First-principles data

Within hybrid DFT (HSE06), V substituting for Nb in HfNb2Mo (P4/mmm) (1 in 16) is found to have a DOS within ~0.4 eV of EF of 0.909 states/eV per atom.